{"formula": "amorphous Al2O3 surface bearing 7.2 OH groups per nm²", "case": "reaction OH* + Hthd → thd* + H2O (Hthd = 2,2,6,6-tetramethyl-3,5-heptanedione (enol)), surface cell area 2.22 nm²", "xc": "optB88-vdW//r²SCAN+rVV10", "remark": "not checked against measurements; one patch of a glass that a learned potential made; the slab has a lower form", "ΔE_r for forming the adsorbed products from the non-interacting reactants [eV]": -1.38, "net reaction energy with reactants and products at infinite separation [eV]": -0.65, "energy cost of desorbing the volatile by-product [eV]": 0.73}
{"formula": "H scission step AlH2(N(CH3)3)* → AlH(N(CH3)3)* + H* on the Al/Ir termination of IrAl(110)", "xc": "optB88-vdW//rev-vdW-DF2", "remark": "this method puts whole depositions too far uphill; a bond is so stretched that an adsorbate may be little more than its pieces", "surface reaction energy ΔE, each adsorbate in its own cell [eV]": -0.06}